First-principles data

We ran AM05 on ZrNiAgSi2 in I-4m2 and found that its electronic DOS in a window of about ±0.2 eV centered on the Fermi energy is 0.328 states/eV per atom.